DFT results

Within r2SCAN+U shifted to the HSE06 gap, triclinic Ca2FeWO6 (calcium iron tungsten oxide) [P-1, No. 2] is found to have a calculated blueshift of the absorption onset from the bandgap of 0.22 eV, a direct optical absorption onset E_onset at 10 μm⁻¹ of 2.65 eV, a direct absorption coefficient at 589 nm of 0.28 per μm and a photovoltaic efficiency limit of a 0.5 μm film from direct optical transitions of 16.1 %.